DFT results

compound	space group	system	functional	remark	result
NaAl₂S₃I	Cm, no. 8	fixed AgAl₂S₃I cell	r2SCAN	doubtful	electron effective mass 0.42 m_0
Co₄Rh₅Zn	P4/mmm, no. 123	+2% [100] uniaxial strain	BEEF-vdW	-	magnetic moment per atom 0.99 μ_B/atom
In₃NAsSb	Cm, no. 8	ordering with Cm symmetry, 67% of pairs unlike	HSE06	-	electronic density of states near the Fermi level (within about 0.4 eV) 0.144 states/eV per atom
Al₂Ge₃	Fmmm, no. 69	-	PBEsol	-	enthalpy of formation 0.16 eV per atom
BaPb₃O₄	Cmmm, no. 65	-	PBEsol	-	cell volume per atom 18.2 Å³/atom
orthorhombic Ta₃N₅	-	under biaxial strain of -0.5% in the (100) plane	r2SCAN	-	d_max from N to its first coordination shell 2.259 Å; ε_⊥ (normal to the (100) plane) 0.466 %
TiW₂Al₅	P4/mmm, no. 123	-	PBEsol	-	cell volume per atom 15.1 Å³/atom
Zn₇Se₆Te	R3m, no. 160	-	mBEEF	-	harmonic mean of the directional hole effective masses 0.337 m_0
SrVI₄	P2/m, no. 10	-	rev-vdW-DF2	-	enthalpy of formation -1.34 eV per atom
ZnAsP	R3m, no. 160	-	HSE06	-	electronic density of states near the Fermi level (within about 0.2 eV) 0.264 states/eV per atom; Fermi-surface average of v_F 11.27 10⁵ m/s
A15 V₃Ir	-	under biaxial strain of +2.4% in the (110) plane	r2SCAN	doubtful	electronic density of states near the Fermi level (within about 0.2 eV) 0.624 states/eV per atom
BaNiO₂	Cmcm, no. 63	(100) biaxial strain, ε_∥ = +2.4%, ε_⊥ = 0	LDA	doubtful	harmonic mean of the directional hole effective masses 1.567 m_0
Y3RuSn3Ge2	P-62m	-1.5% uniaxial strain along [1-100]	PBEsol	doubtful	strain-induced change in total energy -1.133 meV/atom
Co2Ag3Al3	P4/mmm	at 5 GPa	MACE-MPA-0 (machine-learned potential)	-	cell volume per atom 14.0 Å³/atom
HfMo₂Se₈	P3̄m1, no. 164	-	rev-vdW-DF2	-	cell volume per atom 28.7 Å³/atom
LiGe₂	R3̄m, no. 166	-	LDA	-	cell volume per atom 18.4 Å³/atom